- PdGaS3 (palladium gallium sulfide) (space group No. 12): r2SCAN+rVV10 volume 22 Å³/atom
- Ni2Sb2Se5 (space group No. 194): r2SCAN+rVV10 volume 22 Å³/atom
- TaVGe2 (tantalum vanadium germanide) (space group No. 55), no spin: r2SCAN meta-GGA volume 16 Å³/atom
- SrYGaTe4 (strontium yttrium gallium telluride) (space group No. 62): r2SCAN meta-GGA volume 36 Å³/atom
- BaCoGaN2 (barium cobalt gallium nitride) (space group No. 15): r2SCAN meta-GGA volume 16 Å³/atom
- Li4O (lithium oxide) (space group No. 164): r2SCAN meta-GGA volume 14 Å³/atom
- Co-Bi compound CoBi3 (space group No. 13), no spin: r2SCAN+rVV10 volume 28 Å³/atom
- Mo4C (molybdenum carbide) (space group No. 4): r2SCAN meta-GGA volume 14 Å³/atom
- Mn2HfTe4 (manganese hafnium telluride) (space group No. 10): r2SCAN+rVV10 volume 27 Å³/atom
- Pt3RhO5 (platinum rhodium oxide) (space group No. 10): r2SCAN+rVV10 volume 12 Å³/atom
- SrTi4V3O12 (strontium titanium vanadium oxide) (space group No. 12): r2SCAN+U volume 12 Å³/atom
- CuTi2MoO6 (copper titanium molybdenum oxide) (space group No. 51): r2SCAN+U volume 12 Å³/atom
- BiIrO3 (bismuth iridium oxide) (space group No. 9): r2SCAN+rVV10 volume 14 Å³/atom
- O3ScSi (space group No. 14): r2SCAN meta-GGA volume 12 Å³/atom
- MgGa2TiO6 (magnesium gallium titanium oxide) (space group No. 33): r2SCAN meta-GGA volume 10 Å³/atom
- TiW2O7 (space group P-1): HSE06+D3 volume 11 Å³/atom